Simulation summary

formula & space group & method & cell volume per atom [Å3/atom] \\
\hline
BeZnGe2As4 & I-4 & r²SCAN & 21 \\
Li2Pd5P3 & Cmc21 & r²SCAN & 15 \\